DFT results

Task: estimate the HSE result for an As_{Hf} center in ordered Hf0.5Zr0.5O2 (space group #2) (atomically ordered alloy).
Answer: distance from the As atom to its nearest neighbour, O (charge +1) 1.80 Å, displacement of the As atom from the lattice site (charge +1) 0.26 Å, distance from the As atom to its nearest neighbour, O (charge -1) 1.81 Å and displacement of the As atom from the lattice site (charge -1) 0.40 Å